First-principles data

PBE gives the (010) surface of BiSb (P21/m) (11.2 Å film) a mean distance to the nearest neighbour of 2.910 Å, a distance between the film's outermost nuclei of 8.960 Å and a shortest distance between two atoms of 2.851 Å.

PBEsol predicts that a (100) slab of Ba<sub>2</sub>Mn<sub>2</sub>OSe<sub>2</sub>F<sub>2</sub> (I4/mmm, tetragonal) (8.5 Å thick film) has a mean distance to the nearest neighbour of 2.361 Å, a distance between the film's outermost nuclei of 6.534 Å and a shortest distance between two atoms of 1.867 Å.

PBEsol gives the (010) surface of Ti2HfCN2 (Imm2) (6.5 Å film) a mean distance to the nearest neighbour of 2.099 Å, a distance between the film's outermost nuclei of 4.429 Å and a shortest distance between two atoms of 2.032 Å.

PBE predicts that a (11-20) slab of CuAlNCl (P3m1, trigonal) (4.9 Å thick film) has a mean distance to the nearest neighbour of 1.950 Å, a distance between the film's outermost nuclei of 4.803 Å and a shortest distance between two atoms of 1.781 Å.

PBE gives a (100) slab of Lu<sub>2</sub>Si<sub>3</sub>N<sub>4</sub>O<sub>3</sub> (P-42<sub>1</sub>m, tetragonal) (11.4 Å thick film) a mean distance to the nearest neighbour of 1.752 Å, a distance between the film's outermost nuclei of 10.19 Å and a shortest distance between two atoms of 1.585 Å.

PBE+D3(BJ) gives a sheet of Sb2SSeTe (R3m) (1 layer) a mean distance to the nearest neighbour of 2.824 Å, a height between the outermost atoms of 7.062 Å and a lattice constant a of 4.044 Å.

PBE gives the (110) surface of LiPd2Sn (Fm-3m) (6.7 Å film) a mean distance to the nearest neighbour of 2.655 Å, a distance between the film's outermost nuclei of 4.747 Å and a shortest distance between two atoms of 2.526 Å.

PBEsol gives a (101) slab of Nb<sub>4</sub>CoSi (P4/mcc, tetragonal) (3.9 Å thick film) a mean distance to the nearest neighbour of 2.482 Å, a distance between the film's outermost nuclei of 2.610 Å and a shortest distance between two atoms of 2.341 Å.